Mg⁺ + S⁻ ion-pair channel in gas-phase electron–MgS collisions by B2GP-PLYP-D3(BJ)//ωB97X-D3(BJ) (remark: not checked against measurements) -> 0 K thermochemical threshold energy 7.62 eV
Si(CF$_3$)⁺ (rearranged) + F + 2e⁻ channel in the electron ionization of gas-phase Si(CF$_3$)F by ωB97M-V//ωB97X-D3(BJ) (remark: not checked against measurements) -> 0 K thermochemical threshold energy 12.70 eV